DFT (PBEsol) predicts that TiCoSi4(010) surface (Amm2) (thickness t = 6.9 Å) has a surface energy of 1.5 J/m².